DFT-HSE06 gives Cu3VO6 (P-1) a volume of 10.9 Å³/atom.

DFT-r2SCAN predicts that the (130) face of CaSc₂O₄ (Cmcm) has a surface energy of 1.08 J/m2.

r²SCAN+rVV10 gives Y₂ZnAs₂Se (Pnma) a volume of 23.0 Å³/atom.

r²SCAN+rVV10 predicts that the (010) face of Cu₂MgGeSe₄ (Pmn2₁) has an ionization energy of 5.14 eV.